DFT results

cubic KNaLiRhH6 (F-43m) was studied in PBEsol, where its average electronic part of the relative permittivity equals 4.146, its long-wavelength index of refraction (isotropic average) equals 2.036 and its double refraction (n_e − n_o) equals 0.000.
Within PBEsol, cubic K7LiO4 (P-43m) is found to have an average electronic part of the relative permittivity of 3.244, a long-wavelength index of refraction (isotropic average) of 1.801 and a double refraction (n_e − n_o) of 0.000.
Within PBEsol+U, trigonal SrNiTeO6 (P312) is found to have an average electronic part of the relative permittivity of 5.224 and a long-wavelength index of refraction (isotropic average) of 2.286.
Within r2SCAN+D4, monoclinic RbKBa4Bi2O10 (C2/m) is found to have an average electronic part of the relative permittivity of 3.954 and a long-wavelength index of refraction (isotropic average) of 1.988.
Within PBEsol, rhombohedral KNa2YCl6 (R-3) is found to have an average electronic part of the relative permittivity of 2.571, a long-wavelength index of refraction (isotropic average) of 1.604 and a double refraction (n_e − n_o) of 0.041.
Within PBEsol, rocksalt SrTe is found to have an average electronic part of the relative permittivity of 6.235, a long-wavelength index of refraction (isotropic average) of 2.497 and a double refraction (n_e − n_o) of 0.000. As measured, it has a refractive index of 2.41 (at 589 nm).
Within PBEsol, thortveitite (Sc2Si2O7) (C2/m) is found to have an average electronic part of the relative permittivity of 3.596 and a long-wavelength index of refraction (isotropic average) of 1.896. Measurements on it find a refractive index of 1.793 (thortveitite, single crystal, at 589 nm, middle principal value).
Zn2TeS (P-4m2) was studied in PBEsol (remark: doubtful), where its average electronic part of the relative permittivity equals 7.819 and its long-wavelength index of refraction (isotropic average) equals 2.796.
Within PBEsol, tetragonal InAl4PSb4 (I-4) (remark: doubtful) is found to have an average electronic part of the relative permittivity of 12.42 and a long-wavelength index of refraction (isotropic average) of 3.525.
monoclinic Ca2Hf3O8 (C2/m) was studied in N12, where its average electronic part of the relative permittivity equals 3.692 and its long-wavelength index of refraction (isotropic average) equals 1.921.
Within HLE16, rhombohedral CsTlCl2 (R3m) is found to have an average electronic part of the relative permittivity of 2.525 and a long-wavelength index of refraction (isotropic average) of 1.589.
Within PBEsol, tetragonal NaAgGaBO4 (I-4) is found to have an average electronic part of the relative permittivity of 3.974 and a long-wavelength index of refraction (isotropic average) of 1.994.
Within HLE16, hexagonal Al3As2Sb (P6_3mc) (remark: doubtful) is found to have an average electronic part of the relative permittivity of 8.462 and a long-wavelength index of refraction (isotropic average) of 2.909.
Within LDA, cubic NaPbIrH6 (F-43m) is found to have an average electronic part of the relative permittivity of 5.742, a long-wavelength index of refraction (isotropic average) of 2.396 and a double refraction (n_e − n_o) of 0.000.
HgZnSe2 (Pna21) was studied in HLE16 (remark: doubtful), where its average electronic part of the relative permittivity equals 6.651 and its long-wavelength index of refraction (isotropic average) equals 2.579.
monoclinic Rb2Ga2As2O (C2/m) was studied in PBEsol (remark: doubtful), where its average electronic part of the relative permittivity equals 7.732 and its long-wavelength index of refraction (isotropic average) equals 2.781.